formula  symmetry  case  method  remark  result
AlN  -  As_i center, -1 charge state, 1 × 10²⁰ defects per cm³, excluding phonon scattering by free carriers  PBEsol (partly with r2SCAN force constants) + T-matrix and Boltzmann transport  the same calculation in r2SCAN missed its lab check on dopants that give free carriers; the defect's scattering is probably a little low; rough, as an atom is too loosely held to be harmonic  mean phonon-defect scattering rate τ⁻¹ at 2 THz from the force-constant perturbation V_K alone 88 ns⁻¹; mean phonon-defect scattering rate τ⁻¹ at 3 THz from the force-constant perturbation V_K alone 100 ns⁻¹; mean phonon-defect scattering rate τ⁻¹ at 4 THz from the force-constant perturbation V_K alone 75 ns⁻¹; mean phonon-defect scattering rate τ⁻¹ at 6 THz from the force-constant perturbation V_K alone 190 ns⁻¹; mean phonon-defect scattering rate τ⁻¹ at 8 THz from the force-constant perturbation V_K alone 200 ns⁻¹; mean phonon-defect scattering rate τ⁻¹ at 12 THz from the force-constant perturbation V_K alone 190 ns⁻¹
3C-SiC  -  Na_Si center, neutral charge state, spin moment 3 μ_B, defect density 1×10²⁰ cm⁻³  r2SCAN + T-matrix and Boltzmann transport  this method missed its lab check; leaves out scattering by the defect's spin or reorientation; the change in the bonds probably reaches beyond the atoms calculated  mean phonon-defect scattering rate τ⁻¹ at 2 THz from the force-constant perturbation V_K alone 0.54 ns⁻¹; mean phonon-defect scattering rate τ⁻¹ at 3 THz from the force-constant perturbation V_K alone 3.9 ns⁻¹; mean phonon-defect scattering rate τ⁻¹ at 4 THz from the force-constant perturbation V_K alone 36 ns⁻¹; mean phonon-defect scattering rate τ⁻¹ at 6 THz from the force-constant perturbation V_K alone 110 ns⁻¹; mean phonon-defect scattering rate τ⁻¹ at 8 THz from the force-constant perturbation V_K alone 120 ns⁻¹; mean phonon-defect scattering rate τ⁻¹ at 12 THz from the force-constant perturbation V_K alone 110 ns⁻¹
β-Si3N4  -  Sb_Si center, q = -1, Sb relaxed off-site to a vacancy–interstitial-like geometry, no electron–phonon scattering, defect density 1e20 cm⁻³  r2SCAN + T-matrix and Boltzmann transport  this method missed its lab check on dopants that give free carriers; the defect's scattering is probably a little low; this method makes the pure crystal's conductivity far too high  mean phonon-defect scattering rate τ⁻¹ at 2 THz from the force-constant perturbation V_K alone 1.1 ns⁻¹; mean phonon-defect scattering rate τ⁻¹ at 3 THz from the force-constant perturbation V_K alone 16 ns⁻¹; mean phonon-defect scattering rate τ⁻¹ at 4 THz from the force-constant perturbation V_K alone 18 ns⁻¹; mean phonon-defect scattering rate τ⁻¹ at 6 THz from the force-constant perturbation V_K alone 190 ns⁻¹; mean phonon-defect scattering rate τ⁻¹ at 8 THz from the force-constant perturbation V_K alone 170 ns⁻¹; mean phonon-defect scattering rate τ⁻¹ at 12 THz from the force-constant perturbation V_K alone 150 ns⁻¹
GaAs  -  Be_Ga center, -1 charge state, 1 × 10²⁰ defects per cm³, excluding phonon scattering by free carriers  PBEsol (partly with r2SCAN force constants) + T-matrix and Boltzmann transport  the same calculation in r2SCAN missed its lab check on dopants that give free carriers; the defect's scattering is probably a little low  mean phonon-defect scattering rate τ⁻¹ at 0.5 THz from the force-constant perturbation V_K alone 0.0027 ns⁻¹; mean phonon-defect scattering rate τ⁻¹ at 1 THz from the force-constant perturbation V_K alone 0.064 ns⁻¹; mean phonon-defect scattering rate τ⁻¹ at 1.5 THz from the force-constant perturbation V_K alone 0.65 ns⁻¹; mean phonon-defect scattering rate τ⁻¹ at 2 THz from the force-constant perturbation V_K alone 6.4 ns⁻¹; mean phonon-defect scattering rate τ⁻¹ at 3 THz from the force-constant perturbation V_K alone 15 ns⁻¹; mean phonon-defect scattering rate τ⁻¹ at 4 THz from the force-constant perturbation V_K alone 4.4 ns⁻¹
InP  -  Sb_In center, charge state +1, 1 unpaired electron, free-carrier scattering neglected, defect concentration 1 × 10²⁰ cm⁻³  HSE06 (partly with r2SCAN force constants) + T-matrix and Boltzmann transport  the same calculation in r2SCAN missed its lab check on dopants that give free carriers; the defect's scattering is probably a little low; leaves out scattering by the defect's spin or reorientation; from a small supercell, whose images affect the defect strongly  mean phonon-defect scattering rate τ⁻¹ at 0.5 THz from the force-constant perturbation V_K alone 0.38 ns⁻¹; mean phonon-defect scattering rate τ⁻¹ at 1 THz from the force-constant perturbation V_K alone 13 ns⁻¹; mean phonon-defect scattering rate τ⁻¹ at 1.5 THz from the force-constant perturbation V_K alone 130 ns⁻¹; mean phonon-defect scattering rate τ⁻¹ at 2 THz from the force-constant perturbation V_K alone 49 ns⁻¹; mean phonon-defect scattering rate τ⁻¹ at 3 THz from the force-constant perturbation V_K alone 18 ns⁻¹
baddeleyite-type HfO2  -  Sn_Hf center, neutral charge state, defect density 1×10²⁰ cm⁻³  HSE06 (partly with r2SCAN force constants) + T-matrix and Boltzmann transport  the same calculation in r2SCAN missed its lab check; the host's anharmonic force constants fit less well than usual  mean phonon-defect scattering rate τ⁻¹ at 1.5 THz from the force-constant perturbation V_K alone 2.0 ns⁻¹; mean phonon-defect scattering rate τ⁻¹ at 2 THz from the force-constant perturbation V_K alone 9.5 ns⁻¹; mean phonon-defect scattering rate τ⁻¹ at 3 THz from the force-constant perturbation V_K alone 21 ns⁻¹; mean phonon-defect scattering rate τ⁻¹ at 4 THz from the force-constant perturbation V_K alone 14 ns⁻¹; mean phonon-defect scattering rate τ⁻¹ at 6 THz from the force-constant perturbation V_K alone 12 ns⁻¹; mean phonon-defect scattering rate τ⁻¹ at 8 THz from the force-constant perturbation V_K alone 25 ns⁻¹
β-Ga2O3  C2/m  Sb_Ga center, octahedral Ga position, charge q = 0, defect density 1e20 cm⁻³  r2SCAN + T-matrix and Boltzmann transport  this method missed its lab check; the longest shear waves are probably too slow  mean phonon-defect scattering rate τ⁻¹ at 1 THz from the force-constant perturbation V_K alone 1.1 ns⁻¹
C  Fd-3m  Co_i center, -1 charge state, 1 × 10²⁰ defects per cm³, excluding phonon scattering by free carriers  HSE06 (partly with r2SCAN force constants) + T-matrix and Boltzmann transport  the same calculation in r2SCAN missed its lab check on dopants that give free carriers; from a small supercell, whose images affect the defect strongly  mean phonon-defect scattering rate τ⁻¹ at 4 THz from the force-constant perturbation V_K alone 2.6 ns⁻¹; mean phonon-defect scattering rate τ⁻¹ at 6 THz from the force-constant perturbation V_K alone 20 ns⁻¹; mean phonon-defect scattering rate τ⁻¹ at 8 THz from the force-constant perturbation V_K alone 120 ns⁻¹; mean phonon-defect scattering rate τ⁻¹ at 12 THz from the force-constant perturbation V_K alone 280 ns⁻¹; mean phonon-defect scattering rate τ⁻¹ at 16 THz from the force-constant perturbation V_K alone 230 ns⁻¹; mean phonon-defect scattering rate τ⁻¹ at 24 THz from the force-constant perturbation V_K alone 170 ns⁻¹
ZnInGaO4  R3m  Se_O center, ordered cell, site: O, coordination: 1 Ga + 3 Zn, charge: 0, defect conc.: 1E+20 cm-3  HSE06 (partly with r2SCAN force constants) + T-matrix and Boltzmann transport  the same calculation in r2SCAN missed its lab check; the real, disordered material conducts heat much less well  mean phonon-defect scattering rate τ⁻¹ at 0.5 THz from the force-constant perturbation V_K alone 0.0078 ns⁻¹; mean phonon-defect scattering rate τ⁻¹ at 1 THz from the force-constant perturbation V_K alone 0.15 ns⁻¹; mean phonon-defect scattering rate τ⁻¹ at 1.5 THz from the force-constant perturbation V_K alone 1.2 ns⁻¹; mean phonon-defect scattering rate τ⁻¹ at 2 THz from the force-constant perturbation V_K alone 8.9 ns⁻¹; mean phonon-defect scattering rate τ⁻¹ at 3 THz from the force-constant perturbation V_K alone 58 ns⁻¹; mean phonon-defect scattering rate τ⁻¹ at 4 THz from the force-constant perturbation V_K alone 51 ns⁻¹
AlAs  -  H_i center, -1 charge state, 1 × 10²⁰ defects per cm³, excluding phonon scattering by free carriers  HSE06 (partly with r2SCAN force constants) + T-matrix and Boltzmann transport  the same calculation in r2SCAN missed its lab check on dopants that give free carriers; the defect's scattering is probably a little low  mean phonon-defect scattering rate τ⁻¹ at 0.5 THz from the force-constant perturbation V_K alone 0.014 ns⁻¹; mean phonon-defect scattering rate τ⁻¹ at 1 THz from the force-constant perturbation V_K alone 0.28 ns⁻¹; mean phonon-defect scattering rate τ⁻¹ at 1.5 THz from the force-constant perturbation V_K alone 2.6 ns⁻¹; mean phonon-defect scattering rate τ⁻¹ at 2 THz from the force-constant perturbation V_K alone 70 ns⁻¹; mean phonon-defect scattering rate τ⁻¹ at 3 THz from the force-constant perturbation V_K alone 69 ns⁻¹; mean phonon-defect scattering rate τ⁻¹ at 4 THz from the force-constant perturbation V_K alone 47 ns⁻¹
InAs  -  Li_In center, -2 charge state, 1 × 10²⁰ defects per cm³, excluding phonon scattering by free carriers  r2SCAN + T-matrix and Boltzmann transport  this method missed its lab check on dopants that give free carriers; the defect's scattering is probably a little low; the change in the bonds probably reaches beyond the atoms calculated; the host's gap nearly or wholly closes in this functional  mean phonon-defect scattering rate τ⁻¹ at 0.5 THz from the force-constant perturbation V_K alone 0.18 ns⁻¹; mean phonon-defect scattering rate τ⁻¹ at 1 THz from the force-constant perturbation V_K alone 7.9 ns⁻¹; mean phonon-defect scattering rate τ⁻¹ at 1.5 THz from the force-constant perturbation V_K alone 50 ns⁻¹; mean phonon-defect scattering rate τ⁻¹ at 2 THz from the force-constant perturbation V_K alone 42 ns⁻¹
MgO  -  Ba_Mg center, neutral charge state, defect density 1×10²⁰ cm⁻³  r2SCAN + T-matrix and Boltzmann transport  this method missed its lab check  mean phonon-defect scattering rate τ⁻¹ at 2 THz from the force-constant perturbation V_K alone 0.72 ns⁻¹; mean phonon-defect scattering rate τ⁻¹ at 3 THz from the force-constant perturbation V_K alone 4.5 ns⁻¹; mean phonon-defect scattering rate τ⁻¹ at 4 THz from the force-constant perturbation V_K alone 25 ns⁻¹; mean phonon-defect scattering rate τ⁻¹ at 6 THz from the force-constant perturbation V_K alone 200 ns⁻¹; mean phonon-defect scattering rate τ⁻¹ at 8 THz from the force-constant perturbation V_K alone 180 ns⁻¹; mean phonon-defect scattering rate τ⁻¹ at 12 THz from the force-constant perturbation V_K alone 240 ns⁻¹
diamond cubic Si  Fd-3m  F on Si's site, neutral, 1 unpaired electron, F relaxed off the site, like an interstitial beside a vacancy, 1e20 defects/cm³  HSE06 (partly with r2SCAN force constants) + T-matrix and Boltzmann transport  the same calculation in r2SCAN missed its lab check; leaves out scattering by the defect's spin or reorientation; rough, as its spin state depends on the k-points; rough, as an atom is too loosely held to be harmonic  mean phonon-defect scattering rate τ⁻¹ at 1 THz from the force-constant perturbation V_K alone 0.96 ns⁻¹; mean phonon-defect scattering rate τ⁻¹ at 1.5 THz from the force-constant perturbation V_K alone 12 ns⁻¹; mean phonon-defect scattering rate τ⁻¹ at 2 THz from the force-constant perturbation V_K alone 460 ns⁻¹; mean phonon-defect scattering rate τ⁻¹ at 3 THz from the force-constant perturbation V_K alone 94 ns⁻¹; mean phonon-defect scattering rate τ⁻¹ at 4 THz from the force-constant perturbation V_K alone 150 ns⁻¹; mean phonon-defect scattering rate τ⁻¹ at 6 THz from the force-constant perturbation V_K alone 170 ns⁻¹
bixbyite In2O3  Ia-3  K on In's site, S6-symmetric In site, charge -2, no free-carrier scattering, 1e20 defects/cm³  HSE06 (partly with r2SCAN force constants) + T-matrix and Boltzmann transport  the same calculation in r2SCAN missed its lab check on dopants that give free carriers; the defect's scattering is probably a little low  mean phonon-defect scattering rate τ⁻¹ at 0.5 THz from the force-constant perturbation V_K alone 0.033 ns⁻¹; mean phonon-defect scattering rate τ⁻¹ at 1 THz from the force-constant perturbation V_K alone 0.55 ns⁻¹; mean phonon-defect scattering rate τ⁻¹ at 1.5 THz from the force-constant perturbation V_K alone 75 ns⁻¹; mean phonon-defect scattering rate τ⁻¹ at 2 THz from the force-constant perturbation V_K alone 18 ns⁻¹; mean phonon-defect scattering rate τ⁻¹ at 3 THz from the force-constant perturbation V_K alone 58 ns⁻¹; mean phonon-defect scattering rate τ⁻¹ at 4 THz from the force-constant perturbation V_K alone 70 ns⁻¹
wurtzite ZnO  P63mc  Sn on Zn's site, charge +2, no free-carrier scattering, 1e20 defects/cm³  HSE06 (partly with r2SCAN force constants) + T-matrix and Boltzmann transport  the same calculation in r2SCAN missed its lab check on dopants that give free carriers; the defect's scattering is probably a little low; the change in the bonds probably reaches beyond the atoms calculated; the longest shear waves are probably too slow  mean phonon-defect scattering rate τ⁻¹ at 0.5 THz from the force-constant perturbation V_K alone 0.024 ns⁻¹; mean phonon-defect scattering rate τ⁻¹ at 1 THz from the force-constant perturbation V_K alone 0.32 ns⁻¹
cubic BAs  F-43m  Ga_B center, neutral charge state, defect density 1×10²⁰ cm⁻³  r2SCAN + T-matrix and Boltzmann transport  this method missed its lab check  mean phonon-defect scattering rate τ⁻¹ at 1.5 THz from the force-constant perturbation V_K alone 0.075 ns⁻¹; mean phonon-defect scattering rate τ⁻¹ at 2 THz from the force-constant perturbation V_K alone 0.26 ns⁻¹; mean phonon-defect scattering rate τ⁻¹ at 3 THz from the force-constant perturbation V_K alone 1.9 ns⁻¹; mean phonon-defect scattering rate τ⁻¹ at 4 THz from the force-constant perturbation V_K alone 21 ns⁻¹; mean phonon-defect scattering rate τ⁻¹ at 6 THz from the force-constant perturbation V_K alone 46 ns⁻¹; mean phonon-defect scattering rate τ⁻¹ at 8 THz from the force-constant perturbation V_K alone 19 ns⁻¹